Computed values

Ca8Zn7SnO16 (Cm); r2SCAN; ε_elec from r2SCAN 4.44
NaPaO₃ (Pm3̄m, No. 221); r2SCAN; ε_elec from r2SCAN 3.98
CaAgAsO₄ (Cmcm, No. 63); r2SCAN; ε_elec from r2SCAN 3.50
CaGa2S4 (Cccm); r2SCAN; ε_elec from r2SCAN 5.17
NaCdGeAs2 (P-1); r2SCAN; ε_elec from r2SCAN 10.10
BaGa₂As₂ (P2₁/c, No. 14); r2SCAN; ε_elec from r2SCAN 11.51
K₃AuSe₂ (R3̄c, No. 167); r2SCAN; ε_elec from r2SCAN 3.59
Ag2HgSiO4 (Pmn21); r2SCAN; ε_elec from r2SCAN 5.30
chalcopyrite silver aluminum telluride; r2SCAN; ε_elec from r2SCAN 7.58
Ta₂P₄O₁₅ (P2₁, No. 4); r2SCAN; ε_elec from r2SCAN 2.75
BaTbAgS₃ (C2/m, No. 12); r2SCAN; ε_elec from r2SCAN 6.10
Bi4CdO8 (P-1); r2SCAN; ε_elec from r2SCAN 5.52
CuSi2P3 (Cc); r2SCAN; ε_elec from r2SCAN 12.68
BiScO₄ (P2/c, No. 13); r2SCAN; ε_elec from r2SCAN 5.42
Ca₃MgTe₄ (P4/mmm, No. 123); r2SCAN; ε_elec from r2SCAN 6.38
GaAl₂N₃ (Cmc2₁, No. 36); r2SCAN; ε_elec from r2SCAN 4.57
hafnium trisulfide (P2₁/m, No. 11); r2SCAN; ε_elec from r2SCAN 6.80
chalcopyrite zinc silicon arsenide (I4̄2d, No. 122); r2SCAN; ε_elec from r2SCAN 10.98; vs lab value: electronic permittivity = 10.308 (in the basal plane)
RbAg₃S₂ (C2/m, No. 12); r2SCAN; ε_elec from r2SCAN 6.51
ZnWO4 (P2/c); r2SCAN; ε_elec from r2SCAN 4.91
orthorhombic potassium rhodanide; r2SCAN; ε_elec from r2SCAN 2.83
boron subarsenide (B₆As); r2SCAN; ε_elec from r2SCAN 7.40
Ca3As4 (Fdd2); r2SCAN; ε_elec from r2SCAN 11.70
AgCd₂GaS₄ (Pmn2₁, No. 31); r2SCAN; ε_elec from r2SCAN 5.70
Cd₂SnSiN₄ (Pmn2₁, No. 31); r2SCAN; ε_elec from r2SCAN 6.39
Ag₂CdGeSe₄ (I4̄, No. 82); r2SCAN; ε_elec from r2SCAN 8.47
TlGaF6 (R-3); r2SCAN; ε_elec from r2SCAN 2.60
TlScO₂ (Pmmn, No. 59); r2SCAN; ε_elec from r2SCAN 9.35
Sb2AsSe2 (C2/m); r2SCAN; ε_elec from r2SCAN 18.49
AgZn₃InS₅ (C222₁, No. 20); r2SCAN; ε_elec from r2SCAN 5.91
Ba₂InAlO₅ (P6₃/mmc, No. 194); r2SCAN; ε_elec from r2SCAN 3.53
β-tungsten disilicide; r2SCAN; ε_elec from r2SCAN 26.14